Calculated properties

When N trapped at a vacancy of C in Mo2C (Pbcn) is calculated with r2SCAN+rVV10 on rescaled r2SCAN geometries (remark: not checked against measurements; the lowest interstitial has a host atom off its site, which may take a high barrier to reach; in the undisturbed crystal it would dissolve less, bind to vacancies more strongly and perhaps move faster), the base-10 logarithm of the number of vacancies per host atom needed to bind half of the nitrogen atoms at 100 °C is -27.9, the base-10 logarithm of the number of vacancies per host atom needed to bind half of the nitrogen atoms at 400 °C is -15.5 and the base-10 logarithm of the number of vacancies per host atom needed to bind half of the nitrogen atoms at 800 °C is -9.7.

We ran r2SCAN+rVV10 on rescaled r2SCAN geometries on N at a vacancy trap on the C sublattice of Ta2AlC (tantalum aluminum carbide) (P6_3/mmc) (remark: not checked against measurements) and found that its base-10 logarithm of the number of vacancies per host atom needed to bind half of the nitrogen atoms at 100 °C is -14.4, its base-10 logarithm of the number of vacancies per host atom needed to bind half of the nitrogen atoms at 400 °C is -8.3 and its base-10 logarithm of the number of vacancies per host atom needed to bind half of the nitrogen atoms at 800 °C is -5.5.